Calculated properties

Within PBEsol, KMgNbOF5 (P4mm) is found to have a bandwidth W of the frontier d band of 2.03 eV, a t_max (frontier d bands) of 0.251 eV, a number of dimensions spanned by the strong hopping paths of 2 and an energy spread of the frontier d-orbital levels of 0.00 eV.